{"compound": "tetragonal intermetallic RhPtAl", "space_group": "I4mm", "method": "r2SCAN", "mean net atomic charge of Rh from Bader analysis [e]": -1.07, "mean net atomic charge of Pt from Bader analysis [e]": -1.14, "mean net atomic charge of Al from Bader analysis [e]": 2.21}
{"compound": "triclinic silver chromium chloride (Ag₂CrCl₆)", "space_group": "P-1", "method": "r2SCAN+U+rVV10", "mean net atomic charge of Ag from Bader analysis [e]": 0.74, "mean net atomic charge of Cr from Bader analysis [e]": 1.66, "mean net atomic charge of Cl from Bader analysis [e]": -0.52}
{"compound": "trigonal AsTe₂", "space_group": "P-3m1", "method": "r2SCAN+rVV10", "mean net atomic charge of As from Bader analysis [e]": 0.04, "mean net atomic charge of Te from Bader analysis [e]": -0.02}
{"compound": "monoclinic intermetallic Mn₂Pd₆Ag", "space_group": "C2/m", "method": "r2SCAN", "mean net atomic charge of Mn from Bader analysis [e]": 0.95, "mean net atomic charge of Pd from Bader analysis [e]": -0.31, "mean net atomic charge of Ag from Bader analysis [e]": -0.04}
{"compound": "SrCa2Zn2", "space_group": "Cmmm", "method": "r2SCAN", "mean net atomic charge of Ca from Bader analysis [e]": 1.07, "mean net atomic charge of Zn from Bader analysis [e]": -1.38}
{"compound": "C7H5NOS", "space_group": "P-1", "method": "r2SCAN+rVV10", "mean net atomic charge of C from Bader analysis [e]": 0.16, "mean net atomic charge of H from Bader analysis [e]": 0.17, "mean net atomic charge of O from Bader analysis [e]": -1.25, "mean net atomic charge of N from Bader analysis [e]": -1.39, "mean net atomic charge of S from Bader analysis [e]": 0.64}
{"compound": "cubic intermetallic MoCr₄Ru", "space_group": "F-43m", "method": "r2SCAN", "mean net atomic charge of Mo from Bader analysis [e]": 0.28, "mean net atomic charge of Cr from Bader analysis [e]": 0.13, "mean net atomic charge of Ru from Bader analysis [e]": -0.79}
{"compound": "Pt5GaBi", "space_group": "P4/mmm", "method": "r2SCAN", "mean net atomic charge of Pt from Bader analysis [e]": -0.36, "mean net atomic charge of Ga from Bader analysis [e]": 1.05, "mean net atomic charge of Bi from Bader analysis [e]": 0.77}
{"compound": "rhombohedral Na₃CeSb₃Se₈", "space_group": "R-3m", "method": "r2SCAN+rVV10", "mean net atomic charge of Na from Bader analysis [e]": 0.85, "mean net atomic charge of Ce from Bader analysis [e]": 1.82, "mean net atomic charge of Sb from Bader analysis [e]": 1.09, "mean net atomic charge of Se from Bader analysis [e]": -0.96}
{"compound": "rhombohedral FeTi₃Sb₂(PO₄)₆", "space_group": "R3", "method": "r2SCAN+U", "mean net atomic charge of Fe from Bader analysis [e]": 1.54, "mean net atomic charge of Ti from Bader analysis [e]": 2.29, "mean net atomic charge of Sb from Bader analysis [e]": 2.08, "mean net atomic charge of P from Bader analysis [e]": 3.89, "mean net atomic charge of O from Bader analysis [e]": -1.50}
{"compound": "orthorhombic intermetallic BaIrGa₃", "space_group": "Imma", "method": "r2SCAN", "mean net atomic charge of Ba from Bader analysis [e]": 1.21, "mean net atomic charge of Ir from Bader analysis [e]": -1.44, "mean net atomic charge of Ga from Bader analysis [e]": 0.08}
{"compound": "monoclinic Sc₄AuPSe₂", "space_group": "P2/m", "method": "r2SCAN", "mean net atomic charge of Sc from Bader analysis [e]": 1.65, "mean net atomic charge of Au from Bader analysis [e]": -1.78, "mean net atomic charge of P from Bader analysis [e]": -1.91, "mean net atomic charge of Se from Bader analysis [e]": -1.45}
{"compound": "orthorhombic mercury chromium oxide (Hg₆Cr₂O₉)", "space_group": "P2₁2₁2₁", "method": "r2SCAN+U", "mean net atomic charge of Hg from Bader analysis [e]": 0.65, "mean net atomic charge of Cr from Bader analysis [e]": 2.17, "mean net atomic charge of O from Bader analysis [e]": -0.92}
{"compound": "orthorhombic intermetallic CaLa₂Au₃", "space_group": "Cmmm", "method": "r2SCAN", "mean net atomic charge of Ca from Bader analysis [e]": 1.39, "mean net atomic charge of La from Bader analysis [e]": 1.50, "mean net atomic charge of Au from Bader analysis [e]": -1.46}
{"compound": "rhombohedral lithium uranium selenide (Li₇USe₆)", "space_group": "R3", "method": "r2SCAN", "mean net atomic charge of Li from Bader analysis [e]": 0.88, "mean net atomic charge of U from Bader analysis [e]": 2.03, "mean net atomic charge of Se from Bader analysis [e]": -1.37}
{"compound": "tetragonal intermetallic V₅Rh₄Pd", "space_group": "P4/mmm", "method": "r2SCAN", "mean net atomic charge of V from Bader analysis [e]": 1.02, "mean net atomic charge of Rh from Bader analysis [e]": -1.04, "mean net atomic charge of Pd from Bader analysis [e]": -0.93}
{"compound": "monoclinic barium cerium tantalum oxide (Ba₂CeTaO₆)", "space_group": "C2/m", "method": "r2SCAN+U", "mean net atomic charge of Ba from Bader analysis [e]": 1.58, "mean net atomic charge of Ce from Bader analysis [e]": 2.08, "mean net atomic charge of Ta from Bader analysis [e]": 3.00, "mean net atomic charge of O from Bader analysis [e]": -1.37}
{"compound": "rhombohedral francium calcium zinc fluoride (Fr₂CaZn₃F₁₂)", "space_group": "R-3m", "method": "r2SCAN", "mean net atomic charge of Fr from Bader analysis [e]": 0.96, "mean net atomic charge of Ca from Bader analysis [e]": 1.69, "mean net atomic charge of Zn from Bader analysis [e]": 1.69, "mean net atomic charge of F from Bader analysis [e]": -0.72}
{"compound": "triclinic C₃₂H₂₀Cu₂Mo₄N₄O₁₇", "space_group": "P-1", "method": "r2SCAN+rVV10", "mean net atomic charge of N from Bader analysis [e]": -1.32, "mean net atomic charge of H from Bader analysis [e]": 0.11, "mean net atomic charge of Cu from Bader analysis [e]": 1.23, "mean net atomic charge of Mo from Bader analysis [e]": 2.79, "mean net atomic charge of C from Bader analysis [e]": 0.23, "mean net atomic charge of O from Bader analysis [e]": -1.05}
{"compound": "orthorhombic silver antimonide (Ag₃Sb)", "space_group": "Pmmn", "method": "r2SCAN", "mean net atomic charge of Ag from Bader analysis [e]": 0.03, "mean net atomic charge of Sb from Bader analysis [e]": -0.10}
{"compound": "HoAlO₃ perovskite", "method": "r2SCAN", "mean net atomic charge of Ho from Bader analysis [e]": 2.20, "mean net atomic charge of Al from Bader analysis [e]": 2.59, "mean net atomic charge of O from Bader analysis [e]": -1.60}
{"compound": "tetragonal intermetallic RuPd₃Al₄", "space_group": "P4/mmm", "method": "r2SCAN", "mean net atomic charge of Ru from Bader analysis [e]": -2.49, "mean net atomic charge of Pd from Bader analysis [e]": -1.71, "mean net atomic charge of Al from Bader analysis [e]": 1.91}
{"compound": "hexagonal intermetallic SrRh₂Ga₃", "space_group": "P6/mmm", "method": "r2SCAN", "mean net atomic charge of Sr from Bader analysis [e]": 1.33, "mean net atomic charge of Rh from Bader analysis [e]": -0.85, "mean net atomic charge of Ga from Bader analysis [e]": 0.12}
{"compound": "orthorhombic rhodium platinum boride (RhPt₃B)", "space_group": "Immm", "method": "r2SCAN", "mean net atomic charge of Rh from Bader analysis [e]": 0.08, "mean net atomic charge of Pt from Bader analysis [e]": -0.19, "mean net atomic charge of B from Bader analysis [e]": 0.50}